Calculated properties

| Formula | Case | Functional | ECN(Sc) | Average first-shell bond length of Sc [Å] | ECN(Hf) | Average first-shell bond length of Hf [Å] | ECN(Zr) | Average first-shell bond length of Zr [Å] |
|---|---|---|---|---|---|---|---|---|
| P21/c Hf₀.₅Zr₀.₅O₂ co-doped with 3.12% Sc on the cation sublattice and 1.56% F on the anion sublattice | fully relaxed, single Zr₁₆Hf₁₅ScO₆₃F SQS | r²SCAN+rVV10 | 6.8 | 2.146 | 6.7 | 2.127 | 6.7 | 2.140 |